rVV10 run on trigonal Zr2HfS2Se4 (space group #156), (0001) plane strained biaxially by +0.75% finished: lowest optical phonon at the zone centre (negative if imaginary) = 20.25 cm⁻¹
SOGGA run on tetragonal Hg2GeSiAs4 (space group #82), under uniaxial strain of +1% in the [001] direction finished: lowest optical phonon at the zone centre (negative if imaginary) = 23.07 cm⁻¹